Simulation summary

P6/mmm NdGa2(10-12)/F-43m CdSe(100) junction by r²SCAN+rVV10 → shortest interatomic distance across the interface 2.67 Å, interface dipole -1.75 eV
P6/mmm SrAg5(0001)/P63/mmc NiSb(0001) junction, fit 4 by r²SCAN+rVV10 → shortest interatomic distance across the interface 2.49 Å, contact potential difference -0.364 eV
P63/mmc Be(10-10)/C2/c Ta2O5(110) junction by r²SCAN+rVV10 → shortest interatomic distance across the interface 1.60 Å, interface dipole 0.861 eV
P43212 Y2Ge2O7(001)/F-43m BeS(100) junction by r²SCAN+rVV10 → shortest interatomic distance across the interface 1.53 Å
I4/mmm MoSi2(001) on F-43m YNiSb(100) by r²SCAN+rVV10 → shortest interatomic distance across the interface 2.17 Å, interface dipole 1.05 eV
Im-3m Nb(100)/Pbam Ca2SnO4(101) junction by r²SCAN+rVV10 → shortest interatomic distance across the interface 1.99 Å, interface dipole 1.14 eV
Pm-3m PrHg(100)/Fm-3m LiF(100) junction by r²SCAN+rVV10 → shortest interatomic distance across the interface 2.80 Å, interface dipole 1.99 eV
P63/mmc Ta2AlC(0001)/Pm-3m SrZrO3(110) junction by r²SCAN+rVV10 → shortest interatomic distance across the interface 2.12 Å, interface dipole 2.50 eV
Pm-3n Nb3Te(100) on Pca21 ZrO2(100), fit 2 by r²SCAN+rVV10 → shortest interatomic distance across the interface 2.16 Å, interface dipole -0.196 eV
Fd-3m Si(100)/Pnma Ba3GeO(010) junction by r²SCAN+rVV10 → shortest interatomic distance across the interface 1.67 Å
P63/mmc Ti3AlC2(0001)/P63/mmc Ti3SiC2(0001) junction by r²SCAN+rVV10 → shortest interatomic distance across the interface 2.69 Å, contact potential difference -0.781 eV
P63/mcm Ti5Si3(0001)/Fd-3m C(111) junction by r²SCAN+rVV10 → shortest interatomic distance across the interface 2.01 Å